First-principles data

| crystal | space group | system | functional | work function φ [eV] |
|---|---|---|---|---|
| NaRuO2 | C2/m | (001) surface | r²SCAN | 2.38 |